| Formula | Space group | Functional | net spin moment [Bohr magnetons per atom] |
|---|---|---|---|
| ScPSO7 | P1 | r2SCAN | 0.00 |